Calculated properties

bare W(110) vs. a-HfO2 (6.7 OH/nm²), initial uptake of tetrakis(dimethylamido)hafnium after the inhibitor methanesulfonic acid (100 Pa; a layer with a one-molecule gap in each cell wherever it stays), precursor pressure of 10 Pa by transition-state theory on r²SCAN+rVV10 (no better than guessing on published processes) (remark: this method missed its lab check on sticking probabilities; first steps on ideal surfaces, not a film's selectivity; one patch of a glass that a learned potential made; the limits are for a further step that takes 1 s or no time; this approach missed its lab check on selectivity; uptake on HfO2 is rough; uptake on W(110) is rough) → lower estimate of log10 of the relative uptake rate, W(110) vs. HfO2, at T = 150 °C -29.7, lower estimate of log10 of the relative uptake rate, W(110) vs. HfO2, at T = 250 °C -27.5, upper bound of log_10(r_W(110)/r_HfO2), r = uptake rate, at 150 °C -13.2, upper bound of log_10(r_W(110)/r_HfO2), r = uptake rate, at 250 °C -10.6